LiHgPS4 (space group I-4) by DD-r2SCANH with spin-orbit coupling => calculated Eg 3.54 eV